VCoAs (No. 62), (001) surface plane, t_film = 10.3 Å by PBEsol+SOC -> net magnetic moment μ 0.12 μB/atom
Cs2NaTiCl6 (No. 225), (110) surface plane, t_film = 14.6 Å by PBEsol -> net magnetic moment μ 0.10 μB/atom
Mn2Fe3Pd3Ni2 (No. 99), (110) surface plane, t_film = 3.8 Å by r2SCAN (remark: not the ground state) -> net magnetic moment μ 2.11 μB/atom
V2CdBr6 (No. 12), 2D sheet, layer number N = 1 by HSE06+D3 (remark: not the ground state) -> net magnetic moment μ 0.67 μB/atom